Calculated properties

Compound; Space group; Method; Result
CuBeCr4Se8; No. 216; DFT (r2SCAN); "magnetisation 0.47 T; spin polarisation at Fermi level 74 %"
La6ZnBi2; P-62m; r²SCAN+rVV10; "magnetisation 0.23 T; spin polarisation at Fermi level 67 %"
Ca2AgRuO6; No. 146; DFT (r2SCAN); magnetisation 0.093 T
CuFeO3; No. 148; r²SCAN+U; magnetisation 0.72 T
Yb5Si4; No. 62; DFT (r2SCAN); "magnetisation 0.11 T; spin polarisation at Fermi level -98 %"
Ba6Ir2In; No. 71; DFT (r2SCAN); "magnetisation 0.025 T; spin polarisation at Fermi level 7 %"
RbTcI6; No. 12; r²SCAN+rVV10; "magnetisation 0.095 T; spin polarisation at Fermi level -5 %"
Ni6ZnIn; No. 123; DFT (r2SCAN); "magnetisation 0.29 T; spin polarisation at Fermi level -61 %"
Co6OF11; C2; r²SCAN+U; magnetisation 0.057 T
C2H5ClCuO4; No. 14; r²SCAN+rVV10; magnetisation 0.090 T
HgScTc2O8; No. 164; r²SCAN+rVV10; "magnetisation 0.040 T; spin polarisation at Fermi level 50 %"
RbEuPO4; Pnma; DFT (r2SCAN); magnetisation 0.79 T
cordylite-(Ce) NaBaCe2(CO3)4F; -; r²SCAN+U; magnetisation 0.090 T
Cr2P5O16; P2/c; r²SCAN+U; magnetisation 0.19 T
C14H12CuN6NiO2; C2/c; r²SCAN+rVV10; magnetisation 0.032 T
Cs2Zn3RhF12; No. 166; DFT (r2SCAN); "magnetisation 0.037 T; spin polarisation at Fermi level -67 %"
K3AmSb2O6; P-3m1; DFT (r2SCAN); magnetisation 0.30 T
Eu3Au; No. 62; DFT (r2SCAN); "magnetisation 1.93 T; spin polarisation at Fermi level 53 %"
EuYb2SbBr3; No. 123; r²SCAN+rVV10; "magnetisation 0.36 T; spin polarisation at Fermi level 65 %"
TlUF5; No. 14; r²SCAN+U; magnetisation 0.20 T
Ta3Se2S4; P3m1; r²SCAN+rVV10; "magnetisation 0.13 T; spin polarisation at Fermi level -41 %"
MnCoPt6; No. 12; DFT (r2SCAN); "magnetisation 0.81 T; spin polarisation at Fermi level -22 %"
Sc2Mn4Al3C3; No. 15; DFT (r2SCAN); "magnetisation 0.11 T; spin polarisation at Fermi level 12 %"
Na2LiTiF6; P21/c; r²SCAN+U; magnetisation 0.10 T